## SiO₂ (amorphous, surface OH: 4.1 nm⁻²), band of the Si-O stretch of OH bonded to Si (mixed with the motion of the slab's own bonds; the lower in wavenumber of 2 such; one mode per cell) at the reacting site before the step O-H* + O-MoOCl3* → (O)2MoOCl2* + HCl (earlier: MoOCl4 binds at O-H and loses Cl as HCl), in-plane cell area of 1.5 nm²
rev-vdW-DF2 results
remark: one small patch, and a learned potential made the glass
average length of the bonds undergoing the stretching vibration: 1.634 Å

## third transition state in the aqueous cleavage of the Si-Si bond of Si(OH)3-Si(SiH3)2GeH3 (a cluster model of SiGe) by HF2⁻, 3 further explicit waters, etchant at 1 mol/L, associative path; at this point: H transfer
ωB97M-V/SMD//B3LYP-D4 results
IAO-derived charge of the silicon center: 1.99 e
IAO charge on the leaving Si: -0.33 e

## (0001) surface of β-Si₃N₄ bearing 6.0 NH₂ and 6.0 NH per square nanometer, band of the rock of CH3 bonded to C (mixed with the rock of CH2 bonded to C and Ru; the lower in wavenumber of 2 such; 2 modes per cell) at the reacting site after the step Ru(dmbd)(CO)3 → Ru(dmbd)(CO)2* + CO (dmbd = 2,3-dimethylbutadiene), in-plane cell area of 1.5 nm²
r2SCAN+rVV10 results
remark: such values missed their lab check in r2SCAN+rVV10; the product may have lower forms
intensity-weighted mean harmonic frequency: 999 cm⁻¹
ν̃_harm with H replaced by ²H: 789 cm⁻¹

## aqueous species Ru(SO₄)(OH)(H₂O)₄⁻, octahedral, singlet, ligand bound by 1 sulfuryl O; ligand, in any protonation state: sulfate
B3LYP-D4/C-PCM with 12 explicit outer waters results
⟨d(Ru–O_sulfuryl)⟩: 2.139 Å
mean bond length ⟨Ru–OH⟩: 2.116 Å
mean ruthenium–oxygen distance for inner-sphere water ligands: 2.168 Å
number of hydrogen bonds donated to outer-sphere water molecules: 7
number of hydrogen bonds accepted from outer-sphere water molecules: 9